We ran r2SCAN-L on monoclinic thallium gallium selenide and found that its enthalpy of formation is -0.68 eV per atom.
We ran GGA-PBE on A15 trichromium silicide and found that its enthalpy of formation is -0.34 eV per atom. As measured, Cr3Si (Pm-3n) has a formation enthalpy of -140 kJ/mol, or -0.36 eV/atom (298 K).
We ran vdW-DF2 on CrC6O6 (Pnma) and found that its enthalpy of formation is -0.92 eV per atom.
When Tl4PbTe3 (I4/mcm) is calculated with PBE0, the enthalpy of formation is -0.40 eV per atom.
We ran r²SCAN on brownmillerite-type dicalcium ferrite and found that its enthalpy of formation is -2.42 eV per atom. Experiment gives Ca2Fe2O5 (Pnma) a formation enthalpy of -2133.8 kJ/mol (298 K).
We ran r²SCAN on alpha-trimagnesium dibismuthide and found that its enthalpy of formation is -0.32 eV per atom. In the lab, Mg3Bi2 (P-3m1) shows a formation enthalpy of -155 kJ/mol (La2O3 type (D5_2), 298 K).
We ran revPBE+D3 on monoclinic lead(II) chromate (remark: D3 may have made this false) and found that its enthalpy of formation is -1.65 eV per atom. Experimentally, it has a formation enthalpy of -930.9 kJ/mol (298.15 K).
We ran r²SCAN on β-FeSe (P4/nmm) and found that its enthalpy of formation is -0.41 eV per atom. In the lab, FeSe (P4/nmm) shows a formation enthalpy of -69 kJ/mol (298 K).
We ran SCAN on cristobalite-type boron orthophosphate and found that its enthalpy of formation is -2.51 eV per atom.
When pyrite-type manganese diselenide is calculated with BEEF-vdW, the enthalpy of formation is -0.39 eV per atom. Experiment gives it a formation enthalpy of -0.62359 eV/atom (298 K).
When GdIn3 (Pm-3m) is calculated with PET-OMATPES (a learned potential that was trained on r2SCAN), at its own relaxed structure and not DFT's, the enthalpy of formation is -0.53 eV per atom.
We ran r2SCAN0 on delafossite copper aluminum dioxide (R-3m) and found that its enthalpy of formation is -2.38 eV per atom.